{"formula": "Ru(0001), with a quarter layer of O in hcp hollows (2×2)", "case": "band of the antisymmetric Ru-O stretch of O bonded to three Ru (8 modes per cell), cell area 1.0 nm²", "xc": "rev-vdW-DF2", "remark": "such values missed their lab check in r2SCAN+rVV10", "mean harmonic wavenumber weighted by IR intensity [1/cm]": 404}
{"formula": "amorphous SiO2 with 4.1 OH/nm²", "case": "band of the bend of OH bonded to Si (the 3rd highest in wavenumber of 3 such; one mode per cell) at the reacting site after the step O-H* + Hf(NEtMe)4 → O-Hf(NEtMe)3* + HNEtMe, cell area 1.5 nm²", "xc": "r²SCAN+rVV10", "remark": "such values missed their lab check in r2SCAN+rVV10; one small patch, and a learned potential made the glass; the product may have lower forms", "ν̃_harm [1/cm]": 1077}
{"formula": "H-terminated Ge(110) (apart from the reaction site)", "case": "band of the bend of SiH bonded to Ge (one mode per cell) at the reacting site after the step SiH3* → SiH* + H2(g) (at two bonded surface atoms (Ge-SiH3 and Ge-H)), cell area 1.4 nm²", "xc": "rev-vdW-DF2", "remark": "the product may have lower forms", "ν̃_harm [1/cm]": 513}
{"formula": "β-Si3N4(0001) surface terminated with 6.0 NH2 and 6.0 NH per nm²", "case": "band of the symmetric N-H stretch of weakly hydrogen-bonded NH2 bonded to Si (4 modes per cell) at the reacting site before the step N-H* + SiMe3(NMe2) → N-SiMe2(NMe2)* + CH4, cell area 1.5 nm²", "xc": "r²SCAN+rVV10", "remark": "such values missed their lab check in r2SCAN+rVV10", "mean harmonic wavenumber weighted by IR intensity [1/cm]": 3499, "vibrational wavenumber in the harmonic approximation with hydrogen exchanged for deuterium [1/cm]": 2529}